First-principles data

hexagonal antiperovskite Cs₃AuO by PBE -> calculated least direct gap 1.49 eV